r2SCAN run on hydrogen interstitial near the interface between orthorhombic HfO2(100) and amorphous SiO2, d = 1.9 Å from interface 1 into a-SiO2, bonding: 1 O (q = +1), 1 Si (q = -1) (remark: one site in one model; its depth differs with its charge; the same calculation in HSE06 missed its lab check) finished: (+1/-1) charge transition level above the VBM of orthorhombic HfO2 = 3.26 eV
HISS run on hydrogen interstitial near the interface between orthorhombic HfO2(100) and amorphous Al2O3, d = 3.6 Å from interface 1 into a-Al2O3, bonding: 1 O (q = +1), 2 Al (q = -1) (remark: one site in one model; a metastable level in HSE06; the same calculation in HSE06 missed its lab check) finished: (0/-1) charge transition level above the VBM of orthorhombic HfO2 = 3.03 eV